First-principles data

We ran PET-OMat-S (machine-learned potential) on the La-Zr-Pd compound LaZrPd₂ (P4/mmm) (remark: without LO-TO splitting) and found that its highest zone-center phonon frequency is 157 cm⁻¹. We ran HSE06 on the Cu₂HfS₂Se(001) surface (C2/m) (13.3 Å thick film) and found that its calculated smallest direct gap is 1.556 eV. We ran LDA on the ordered Zr₀.₅Ti₀.₅C(112̄0) surface (R3̄m) (4.8 Å thick film) and found that its work function is 3.98 eV. When Pb substituting for Ti in TiCo (Pm-3m) (1 in 16) is calculated with r²SCAN, the density of states within about 0.4 eV of the Fermi level is 0.593 states/eV per atom, the spin polarisation near the Fermi level is 67.19 %, the net spin moment of the cell is 14.96 μB and the largest spin moment on one atom is 1.349 μB. We ran r²SCAN on P substituting for N (6-fold site) in Ba2VN3 (Cmcm) (1 in 18) and found that its substitution energy is 0.86 eV. We ran LDA on the (010) surface of yttrium tungsten oxide (YWO₄) (Cmmm) (6.9 Å thick film) and found that its density of states within about 0.2 eV of the Fermi level is 0.662 states/eV per atom. We ran HISS on the (100) surface of MgAgZn2 (I-4m2) (6.1 Å film) and found that its density of states within about 0.2 eV of the Fermi level is 0.313 states/eV per atom. When the (001) surface of PdSbF6 (Fm-3m) (4.2 Å film) is calculated with r²SCAN, the mean distance to the nearest neighbour is 1.956 Å, the distance between the film's outermost nuclei is 3.734 Å and the shortest distance between two atoms is 1.867 Å. We ran r2SCAN+rVV10 on Fe substituting for Si in stannite Cu2ZnSiTe4 (I-42m) (1 in 4) and found that its net spin moment of the cell is 4 μB and its largest spin moment on one atom is 3.491 μB. When rubidium calcium zinc selenide (Rb₂CaZn₂Se₄) (C2/m) is calculated with PBEsol, the bulk modulus is 28 GPa. When lanthanum tin oxide (La₂SnO₅) (Pbam) is calculated with HISS, the volume is 13.4 Å³ per atom. When chromium titanium zirconium nitride (CrTi₂ZrN₄) (P4/mmm) is calculated with r2SCAN+rVV10, the density of states within about 0.4 eV of the Fermi level is 0.408 states/eV per atom, the spin polarisation near the Fermi level is 3.62 % and the largest spin moment on one atom is 2.679 μB.